crystal & space group & case & method & d(Al–O) at the defect (64-atom host supercell, 1 k-point) [Å] \\
\hline
diamond-cubic germanium & #227 & O_i–Al_Ge pair, at the measured lattice, charge -1, Cs symmetry & hybrid DFT (HSE06) & 1.693 \\